DFT results

Calculations on PtCeRa<sub>2</sub>O<sub>6</sub> (Fm-3m) with DFT (r2SCAN) yield an O 2p electron count per atom (filled states) of 4.9 and an oxygen 2p band centre (filled states only, valence band top at zero) of -2.62 eV.
Calculations on C5H6AuCl2N11 (P-1) with r2SCAN+rVV10 yield an Au 5d electron count per atom (filled states) of 9.0, a gold 5d band centre (filled states only, valence band top at zero) of -4.28 eV, a C 2p electron count per atom (filled states) of 2.7, a carbon 2p band centre (filled states only, valence band top at zero) of -5.65 eV, a N 2p electron count per atom (filled states) of 3.1 and a nitrogen 2p band centre (filled states only, valence band top at zero) of -4.84 eV.
Calculations on Bi<sub>2</sub>La<sub>4</sub>S<sub>9</sub> (Pnma) with r2SCAN+rVV10 yield a S 3p electron count per atom (filled states) of 4.7 and a sulfur 3p band centre (filled states only, valence band top at zero) of -2.11 eV.
Calculations on BaZnTe2O7 (Ama2) with DFT (r2SCAN) yield a Ba 5p electron count per atom (filled states) of 5.9, a barium 5p band centre (filled states only, valence band top at zero) of -10.51 eV, a Zn 3d electron count per atom (filled states) of 9.9, a zinc 3d band centre (filled states only, valence band top at zero) of -4.29 eV, a Te 5s electron count per atom (filled states) of 1.0 and a tellurium 5s band centre (filled states only, valence band top at zero) of -9.11 eV.